Simulation summary

According to r2SCAN meta-GGA, AgAl2AsSe2 (space group I-4m2) has a mean atomic volume of 24 Å^3/atom.
At the r2SCAN meta-GGA level, HgPb4Se2Te3 (space group I4mm) shows a mean atomic volume of 32 Å^3/atom.